First-principles data

At the PBEsol ΔSCF on r2SCAN+rVV10 geometries level, a surface Ir atom (bonded to 9 Ir, and to Mo of the adsorbate; level with the adsorbate-free surface's top heavy atom) beside intact adsorbed MoOCl4 on adsorbate-free Ir (111) facet (surface coverage 0.98 nm⁻²) (remark: its lab check passed, but had no case like this; partly dissociated, with a bond stretched by over 18%; at best metastable, as a reacted form is lower) shows an Ir 4f7/2 BE (vs. E_F, one-point calibration to experiment) of 60.54 eV and a binding energy offset of the iridium 4f7/2 photoemission peak from the substrate's own peak of -0.27 eV.